Simulation summary

Cl-terminated Si0.5Ge0.5(100)-(2×1) surface with one Cl per dimer atom, etch step (*Ge)GeCl3 + Cl(g) → *Ge• + GeCl4(g) (Cl• breaking the last Ge-Ge back bond; once the site has reacted with 2 Cl2), one Ge at the site starts with bonds of 2.17, 2.17 and 2.18 Å to Cl and 2.57 Å to another Ge, simulation cell of 1.22 nm² | HSE06-D3(BJ)//r2SCAN+rVV10 with a ωB97M-V cluster correction (remark: not checked against measurements; includes the strain of a crowded layer; one random arrangement of the alloy; without the halogen atom's spin-orbit coupling) | binding energy of the reactant on the surface before reaction (negative if bound): -0.21 eV
Ge(111) with a monolayer of H (one on each outermost Ge atom), etch step (*Ge)3GeH + CF2(g) → (*Ge)2GeH-CF2-*Ge (CF2 inserting into the Ge-Ge back bond), cell area 1.25 nm² | HSE06-D3(BJ)//r2SCAN+rVV10 with a ωB97M-V cluster correction (remark: not checked against measurements) | initial-state adsorption energy Ead (negative for binding): -0.12 eV | relative energy of the product (separated reactants = 0): -0.77 eV
Si(111) covered by 1 ML F (one per top Si atom), etch step (*Si)3Si• + Br2(g) → (*Si)3SiBr + Br(g) (the dangling bond taking Br from Br2), 1.15 nm² supercell | HSE06-D3(BJ)//r2SCAN+rVV10 with a CCSD(T) cluster correction (remark: not checked against measurements; without the halogen atom's spin-orbit coupling) | binding energy of the reactant on the surface before reaction (negative if bound): -0.42 eV | ΔE_rxn (separated reactants → separated products): -1.57 eV | energy of the adsorbed products relative to the separated reactants, before desorption: -1.61 eV
β-Si3N4(0001) with 6.0 NH2 and 6.0 NH per nm², reaction N-W(NtBu)2(NMe2)* + NH3 → N-W(NtBu)2(NH2)* + HNMe2 (co-reactant's ligand exchange; following N-H* + W(NtBu)2(NMe2)2 → N-W(NtBu)2(NMe2)* + HNMe2; the grafted W is bonded to one NH of the surface), 1.50 nm² cell | RPBE//r2SCAN+rVV10 (remark: not checked against measurements) | pre-reaction adsorption energy, negative when bound: 0.42 eV | ΔE_rxn from the separated reactants to the separated products: -0.06 eV | reaction energy at the most stable site found, from separated reactants to separated products: -0.12 eV | E(adsorbed products) − E(separated reactants), before desorption: 0.75 eV | E_des (product): -0.82 eV
α-cristobalite SiO2(101) with 4.9 F per nm², etch step (*O)SiF3 + H2O(g) → *OH + SiF3(OH)(g) (H2O breaking the last Si-O back bond; once the site has reacted with 2 HF), 1.63 nm² cell | HSE06-D3(BJ)//r2SCAN+rVV10 with a CCSD(T) cluster correction (remark: not checked against measurements) | initial-state adsorption energy Ead (negative for binding): -0.50 eV | ΔE (separated reactants → separated products): 0.28 eV | reaction energy ΔEr (free reactants to adsorbed products, desorption excluded): -0.32 eV | energy required to desorb the volatile reaction product: 0.59 eV
otherwise clean Al0.25Ga0.75N(10-10), reaction NH3(g) + CH3* → NH2* + CH4(g) (exchange with a surface group; the molecule's H atom bonds to the surface group's C atom, and the rest of the molecule stays on the surface) at a surface Ga atom, a neighbouring N bears H, 1.29 nm² cell | ωB97M-V//r2SCAN+rVV10 (remark: not checked against measurements; one random arrangement of the alloy) | pre-reaction adsorption energy, negative when bound: -1.67 eV | ΔE_rxn from the separated reactants to the separated products: -0.43 eV | E(adsorbed products) − E(separated reactants), before desorption: -0.74 eV | E_des (product): 0.31 eV
otherwise H-covered GaN(0001), reaction GaCl3(g) + NH2* → NH(GaCl2)* + HCl(g) (exchange with a surface group; the two bonds swap partners) at a surface Ga atom, H on three top atoms in four, a neighbouring Ga bears H, 1.05 nm² cell | rev-vdW-DF2//r2SCAN+rVV10 (remark: not checked against measurements; the surface rearranged as it relaxed) | pre-reaction adsorption energy, negative when bound: -2.16 eV | ΔE_rxn from the separated reactants to the separated products: -0.21 eV | E(adsorbed products) − E(separated reactants), before desorption: -0.55 eV | E_des (product): 0.34 eV
fluorinated (10-10)-oriented wurtzite ZnO, fluorine areal density 11.9×10¹⁴ cm⁻², ligand transfer F* + SiBr4 → Br* + SiFBr3, which hands Br to a top Zn atom (originally bonded to 4 F and 1 O), 1.34 nm² supercell | r2SCAN+rVV10 (remark: not checked against measurements; the surface is metastable, as it has a lower form) | binding energy of the reactant on the surface before reaction (negative if bound): -0.60 eV | ΔE_rxn (separated reactants → separated products): -1.26 eV | energy of the adsorbed products relative to the separated reactants, before desorption: -1.82 eV | reaction energy of the product desorption step: 0.56 eV